[r2SCAN+rVV10] ordered MgSnAs1.5P0.5 [C2]: mean phonon frequency (Mg) = 245 cm-1, mean phonon frequency (Sn) = 135 cm-1, mean phonon frequency (As) = 161 cm-1, mean phonon frequency (P) = 270 cm-1